A lithium-for-gallium substitution in GaAl3P4 [P-43m, No. 215] (atomically ordered alloy) was studied in HSE06, where its r_min(Li–P), charge state q = -2 equals 2.39 Å and its lithium displacement from the lattice site in the -2 charge state equals 0.01 Å.